Computed values

Formula  Case  Method  Remark  Forward barrier [eV]  Reverse barrier [eV]  Reaction energy (final less initial state) [eV]
vacant O site near the boundary between Al2O3 and GaN(0001)  4.8 Å into the amorphous Al2O3 from interface 1, the Ga face, (0001), of GaN against Al2O3, total charge 0, reaction: the O vacancy + H2 → 2 H on its cations  HSE06  one path at one site in one model; not checked against measurements  1.05  2.15  -1.10